{"formula": "interface model of monoclinic HfO2(001) on a-SiO2", "case": "O atom (bonded to 2 Hf at 1.92 to 1.95 Å with an angle of 159°; 2.7 Å from the defect's centre; 0.7 Å into the monoclinic HfO2 from the interface) at an O vacancy with added 2 H (charge 0; 1.2 Å into the monoclinic HfO2 from the interface) in a stack", "xc": "PBEsol ΔSCF on HSE06 geometries", "remark": "atoms' shifts narrowly missed their lab check; one small model of the interface", "change in the same atom's O 1s binding energy on introducing the defect [eV]": 0.18, "initial-state component of the O 1s CLS vs. the same atom in the defect-free cell [eV]": 0.24, "final-state term of ΔEB(O 1s) relative to the same atom in the defect-free model [eV]": -0.06}
{"formula": "surface reaction Ti(CH3)2* + H* ⟶ Ti(CH3)* + CH4* on the N/Ti-terminated TiN(100) slab", "xc": "harmonic transition-state theory on r2SCAN+rVV10//rev-vdW-DF2", "remark": "the same calculation in rev-vdW-DF2 missed its lab check on barriers; only an estimate, as no saddle converged", "log10 of the reverse reaction rate per site in s⁻¹ at unit coverages and 300 °C": 12.2}